Na3NpF8 (I4/mmm): theory against experiment

### Formation energy
| source | value | notes |
|---|---|---|
| r2SCAN+U | -3.322 eV/atom | calculated |
| r²SCAN | -3.356 eV/atom | calculated |
| lab | -3714 kJ/mol, or -3.2078 eV/atom | formation enthalpy, 298.15 K, derived from reaction data |